Calculated properties

* WMoSeS2Te, sheet: HSE06@PBE (remark: doubtful) conduction band minimum below the vacuum level 4.13 eV
* MgZnO₂ (Pmc2₁): SevenNet-l3i5 (machine-learned potential) Hill-averaged shear modulus G_H 41.74 GPa, VRH Young's modulus 112.2 GPa, Poisson's ratio (Voigt–Reuss–Hill average) 0.344, aggregate compressional wave velocity V_P 6.554 km/s, transverse elastic wave velocity in the polycrystal 3.192 km/s, θ_D^el 462.1 K
* InGaP₂ (P3m1), pressurized to 6 GPa: DFT-LDA atomic volume 21.0 Å3/atom
* Sr₃NbZr₂O₉ (P4/mmm): GGA-PBE atomic volume 14.2 Å3/atom